Calculated properties

Na4Se3S (space group P3m1); PBEsol; G_Hill 13.00 GPa; Hill-averaged Young's modulus 33.37 GPa; ω_max(Γ) of the simulation cell 338.6 cm-1; excess enthalpy over a mechanical mixture of P63/mmc NaSe and P63/mmc NaS 6.746 meV/atom; ν_VRH 0.283; polycrystalline P-wave velocity 3.702 km/s
CdHg5Te6 (space group P31m); Stillinger-Weber (force field); G_Hill 15.28 GPa; Hill-averaged Young's modulus 40.91 GPa; ω_max(Γ) of the simulation cell 186.7 cm-1; excess enthalpy over a mechanical mixture of P63mc HgTe and P63mc CdTe 0.008 meV/atom; ν_VRH 0.339; polycrystalline P-wave velocity 2.852 km/s
PbCdSn2Te4 (space group Pmmm); PET-OMat-S (machine-learned potential); G_Hill 19.22 GPa; Hill-averaged Young's modulus 49.95 GPa; ω_max(Γ) of the simulation cell 109.3 cm-1; ν_VRH 0.300; polycrystalline P-wave velocity 3.137 km/s; polycrystalline shear wave velocity 1.678 km/s
In3As2Sb (space group Cmc21); PBEsol; G_Hill 23.39 GPa; Hill-averaged Young's modulus 60.78 GPa; ν_VRH 0.299; empirical Vickers hardness estimate 3.532 GPa; polycrystalline P-wave velocity 3.803 km/s; polycrystalline shear wave velocity 2.036 km/s